Computed values

ZrO<sub>2</sub> + 6.25 at.% La (cation basis), orthorhombic Pbca, antipolar, with 1.56% of O sites empty to balance the dopant charge, in-plane lattice fixed to the polar phase's (001) plane at +3% biaxial strain, most stable orientation of this phase, one Zr<sub>30</sub>La<sub>2</sub>O<sub>63</sub> special quasirandom structure / DFT-PBEsol (remark: not checked against measurements) / shortest edge length of the pseudo-cubic unit cell: 4.929 angstrom / pseudocubic lattice parameter b<sub>pc</sub>, with a<sub>pc</sub> ≤ b<sub>pc</sub> ≤ c<sub>pc</sub>: 5.228 angstrom / pseudocubic long-axis length: 5.443 angstrom
HfO<sub>2</sub> + 6.25 at.% Sc (cation basis), orthorhombic Pbca, antipolar, with 1.56% of O sites empty to balance the dopant charge, in-plane lattice fixed to the polar phase's (111) plane at -3% biaxial strain, most stable orientation of this phase, one Hf<sub>30</sub>Sc<sub>2</sub>O<sub>63</sub> special quasirandom structure / DFT (r2SCAN) (remark: not checked against measurements) / shortest edge length of the pseudo-cubic unit cell: 4.960 angstrom / pseudocubic lattice parameter b<sub>pc</sub>, with a<sub>pc</sub> ≤ b<sub>pc</sub> ≤ c<sub>pc</sub>: 5.024 angstrom / pseudocubic long-axis length: 5.174 angstrom